Computed values

Y-doped m-ZrO2 (P21/c), 6.25 cat% Y, with 1.56% compensating O vacancies, clamped to the polar phase's (001) plane at 0% biaxial strain, in its own lowest orientation, one quasi-random Zr30Y2O63 cell
functional: r2SCAN+rVV10
CN_eff(Y): 6.8
mean bond length around Y: 2.267 Å
CN_eff(Zr): 6.6
mean bond length around Zr: 2.137 Å
CN_eff(O): 3.4
mean bond length around O: 2.142 Å